First-principles data

| crystal | system | method | remark | log10 of the rate per molecule in s⁻¹ under 100 Pa of the co-reactant (200 °C) | log10 of the rate per molecule in s⁻¹ under 100 Pa of the co-reactant (300 °C) | log10 of the rate per molecule in s⁻¹ under 100 Pa of the co-reactant (400 °C) |
|---|---|---|---|---|---|---|
| gas-phase reaction Hf(NEt2)4 + H2S → Hf(NEt2)3(SH) + HNEt2 | - | transition-state theory on PBE0-D3(BJ) | not checked against measurements; the barrier from the reactants' complex may be much higher | 1.6 | 1.6 | 1.6 |
| gas-phase reaction ZnH2 + H2S → ZnH(SH) + H2 | - | transition-state theory on ωB97M-V//PBE0-D3(BJ) | not checked against measurements; the barrier from the reactants' complex may be much higher | -3.4 | -2.0 | -1.1 |
| gas-phase reaction AsH2(tBu) + H2O → AsH(tBu)(OH) + H2 | - | transition-state theory on PBE0-D3(BJ) | not checked against measurements; the barrier from the reactants' complex may be much higher | -21.7 | -17.5 | -14.6 |
| gas-phase reaction As(NEt2)3 + H2O → As(NEt2)2(OH) + HNEt2 | - | transition-state theory on PBE0-D3(BJ) | not checked against measurements; the barrier from the reactants' complex may be much higher | -5.8 | -4.4 | -3.5 |
| the gas-phase reaction GaI3 + NH3 → GaI2(NH2) + HI | - | transition-state theory on ωB97M(2)//ωB97M-V | not checked against measurements; the saddle lies below the separated products; the barrier from the reactants' complex may be much higher | -4.9 | -3.5 | -2.5 |
| gas-phase reaction WO2Cl2 + H2O → WO2Cl(OH) + HCl | - | transition-state theory on ωB97M(2)//PBE0-D3(BJ) | not checked against measurements; the barrier from the reactants' complex may be much higher | -2.0 | -1.2 | -0.6 |
| gas-phase reaction SiF4 + H2S → SiF3(SH) + HF | - | transition-state theory on CCSD(T)//PBE0-D3(BJ) | not checked against measurements; the barrier from the reactants' complex may be much higher | -17.5 | -13.9 | -11.3 |
| the gas-phase reaction Ti(C5Me5)(OMe)3 + NH3 → Ti(C5Me5)(NH2)(OMe)2 + MeOH | - | transition-state theory on PBE0-D3(BJ) | not checked against measurements; the saddle lies below the separated products; the barrier from the reactants' complex may be much higher | -5.1 | -3.9 | -2.9 |
| gas-phase reaction TaEt5 + H2S → TaEt4(SH) + C2H6 | - | transition-state theory on r2SCAN-D4//PBE0-D3(BJ) | not checked against measurements; the barrier from the reactants' complex may be much higher | -0.8 | -0.4 | -0.1 |
| the gas-phase reaction Mo(iPr-amd)3 + NH3 → Mo(NH2)(iPr-amd)2 + HiPr-amd | iPr-amd: N,N'-diisopropylacetamidinato | transition-state theory on ωB97M-V//PBE0-D3(BJ) | not checked against measurements; the saddle lies below the separated products; a ground state's spin is unsure; the barrier from the reactants' complex may be much higher | -3.1 | -0.7 | -0.3 |
| gas-phase reaction ScCl3 + H2O → ScCl2(OH) + HCl | - | transition-state theory on CCSD(T)//ωB97M-V | not checked against measurements; the saddle lies below the separated products; the reactants first form a complex; a lower saddle may have been missed; the barrier from the reactants' complex may be much higher | 5.1 | 5.5 | 5.8 |
| gas-phase reaction Zr(MeCp)2Me(OMe) + HF → Zr(MeCp)2F(OMe) + CH4 | - | transition-state theory on ωB97M-V//PBE0-D3(BJ) | not checked against measurements; the reactants first form a complex; the barrier from the reactants' complex may be much higher | 2.1 | 2.2 | 2.2 |
| gas-phase reaction B(NEt2)3 + NH3 → B(NH2)(NEt2)2 + HNEt2 | - | transition-state theory on ωB97M(2)//PBE0-D3(BJ) | not checked against measurements; the barrier from the reactants' complex may be much higher | -11.9 | -9.3 | -7.5 |
| gas-phase reaction Ga(iPr)3 + NH3 → Ga(iPr)2(NH2) + C3H8 | - | transition-state theory on ωB97M(2)//PBE0-D3(BJ) | not checked against measurements; the barrier from the reactants' complex may be much higher | -4.8 | -3.5 | -2.6 |
| gas-phase reaction Ir(MeCp)(chd) + H2 → IrH(chd) + MeCpH | chd: 1,3-cyclohexadiene | transition-state theory on ωB97M(2)//PBE0-D3(BJ) | not checked against measurements; the saddle lies below the separated products; oxidative addition wasn't searched | -19.8 | -14.5 | -10.8 |
| the gas-phase reaction SiMe4 + HF → SiMe3F + CH4 | - | transition-state theory on r2SCAN-D4//PBE0-D3(BJ) | not checked against measurements; the barrier from the reactants' complex may be much higher | -10.9 | -8.5 | -6.7 |
| gas-phase reaction MoOBr4 + H2 → Mo(O)HBr3 + HBr | - | transition-state theory on ωB97M(2)//PBE0-D3(BJ) | not checked against measurements | -9.2 | -6.9 | -5.3 |
| gas-phase reaction SiMe4 + NH3 → SiMe3(NH2) + CH4 | - | transition-state theory on ωB97M-V//PBE0-D3(BJ) | not checked against measurements; the barrier from the reactants' complex may be much higher | -20.6 | -16.3 | -13.4 |
| gas-phase reaction Mo(thd)3 + H2 → MoH(thd)2 + Hthd | thd: 2,2,6,6-tetramethyl-3,5-heptanedionato | transition-state theory on PBE0-D3(BJ) | not checked against measurements; the saddle lies below the separated products; oxidative addition wasn't searched | -10.0 | -7.6 | -5.9 |
| gas-phase reaction SiMe2Cl2 + NH3 → SiMe2Cl(NH2) + HCl | - | transition-state theory on PBE0-D3(BJ) | not checked against measurements; the saddle lies below the separated products; the barrier from the reactants' complex may be much higher | -1.8 | -1.1 | -0.6 |
| gas-phase reaction CrO2Cl2 + NH3 → CrO2Cl(NH2) + HCl | - | transition-state theory on CCSD(T)//PBE0-D3(BJ) | not checked against measurements; the program warned about an electronic state; the barrier from the reactants' complex may be much higher | -5.4 | -4.0 | -3.0 |
| the gas-phase reaction SiMe3(NC4H8) + H2O → SiMe2(NC4H8)(OH) + CH4 | NC4H8: pyrrolidino | transition-state theory on CCSD(T)//PBE0-D3(BJ) | not checked against measurements; the barrier from the reactants' complex may be much higher | -19.6 | -15.8 | -13.2 |
| gas-phase reaction FeCp2 + HF → FeCpF + CpH | - | transition-state theory on CCSD(T)//PBE0-D3(BJ) | not checked against measurements; a large T1 diagnostic; the products need a change of spin; the barrier from the reactants' complex may be much higher | -20.4 | -16.0 | -12.8 |
| gas-phase reaction Y(dmap)3 + H2O → Y(OH)(dmap)2 + Hdmap | dmap: 1-dimethylamino-2-propoxo | transition-state theory on ωB97M(2)//PBE0-D3(BJ) | not checked against measurements; the saddle lies below the separated products; the reactants first form a complex; the barrier from the reactants' complex may be much higher | 5.1 | 5.9 | 5.8 |